First-principles data

Crystal & Space group & Method & Result \\
\hline
orthorhombic Al$_2$CuAgSe$_4$ & Amm2 & PET-MAD-S 1.6 (machine-learned potential) & VRH shear modulus G 22.97 GPa; Young's modulus E in the Hill approximation 61.30 GPa; Poisson's ratio (Voigt–Reuss–Hill average) 0.334; polycrystalline longitudinal sound velocity 4.350 km s⁻¹; v$_t$ (polycrystal) 2.171 km s⁻¹; Θ$_D$ (elastic) 254.8 K \\
monoclinic MoVTi$_3$C$_5$ & Cm & PET-OMAD-S (machine-learned potential) & VRH shear modulus G 157.1 GPa; Young's modulus E in the Hill approximation 394.6 GPa; highest Gamma-point phonon wavenumber of the calculated cell 664.5 1/cm; excess enthalpy over a mechanical mixture of C2/m Ti$_3$V$_2$C$_5$ and C2/m Ti$_3$Mo$_2$C$_5$ -3.736 meV atom⁻¹; Poisson's ratio (Voigt–Reuss–Hill average) 0.256; polycrystalline longitudinal sound velocity 8.921 km s⁻¹ \\